Simulation summary

Crystal	Symmetry	System	experimental value	Method	Remark	Result
Fe₃Au₃O₈	R32, #155	-	-	PBE	doubtful	volume 12.7 Å³/atom
Cd₂HfGeO₆	R3, #146	-	-	PET-MAD-S 1.6 (machine-learned potential)	-	lowest optical phonon at the zone centre (negative if imaginary) 113.0 cm⁻¹
EuAu3AlGe6	R-3c	-	-	PBE+U	-	energy of formation -0.16 eV/atom
NaCl-type SnSb	-	biaxially strained by +0.8% in the (001) plane	-	LDA (VWN)	-	density of states within about 0.2 eV of the Fermi level 0.465 states/eV per atom; mean Fermi velocity 13.28 10⁵ m/s
Ta₃Nb₃CN₂	P3m1, #156	-2.25% (0001) biaxial strain, out-of-plane dimension fixed	-	LDA	-	density of states within about 0.2 eV of the Fermi level 0.379 states/eV per atom
hcp Mg	P63/mmc	-2.4% biaxial strain in the (11-20) plane	unstrained Mg (hcp, P63/mmc): highest zone-centre phonon = 7.23 THz (290 K, Γ3+ mode, from force-constant fit to measured phonon data)	MACE-MPA-0 (machine-learned potential)	without LO-TO splitting	top optical phonon 243 cm-1
ordered SnGe₀.₅Si₁.₅N₄	C2, #5	-	-	PET-OMat-S (machine-learned potential)	-	lowest optical phonon at the zone centre (negative if imaginary) 120.7 cm⁻¹
Mg2Cd6S3Se5	Cm	+1% biaxial strain in the (001) plane	-	r²SCAN	-	hole mass (harmonic mean over directions) 0.430 m_e; energy relative to the unstrained cell 1.004 meV/atom; mean in-plane stress, positive in tension 0.690 GPa